Computed values

HSE06 + SOC predicts that free carriers (electrons) in Bi$_{2}$LaLi$_{3}$ (P$\bar{3}$m1, trigonal) has a peak thermoelectric power factor per relaxation time at 900 K for a thermopower magnitude of 100 μV/K or more of 47 ×10¹⁰ W/(m K² s).